At the RPBE level, Ni diffusion along the Σ9 (114)[1-10] symmetric tilt grain boundary in bcc W (remark: the same calculation in r2SCAN missed its lab check) shows an energy of the substitutional Ni above the most stable state of Ni there of 0.00 eV, an energy of the pair of substitutional Ni and a vacancy on W sites above the most stable state of Ni there of 1.68 eV and an energy of the Ni interstitial or interstitialcy above the most stable state of Ni there of 0.01 eV.